O vacancy near the interface of a ZrO<sub>2</sub> and SiO<sub>2</sub> bilayer on Si(001), ZrO<sub>2</sub> outermost, 1.7 Å inside a-SiO<sub>2</sub>, from interface 3, the second interface of SiO<sub>2</sub> with ZrO<sub>2</sub>, at a 2-fold Si-coordinated site
functional: HISS
remark: one site in one model; one charge is only metastable; the same calculation in HSE06 missed its lab check
transition level above valence band of Si (+1/0): -0.69 eV

Sc-site Ta at the [001] symmetric tilt Σ5 (310) boundary in the L1₂ intermetallic Al<sub>3</sub>Sc, 1.06 nm² per solute atom
functional: RPBE
remark: not checked against measurements
Rice-Wang change in the work of separation per solute atom (negative if embrittling) (solute at its most stable site on either fracture surface): 0.14 eV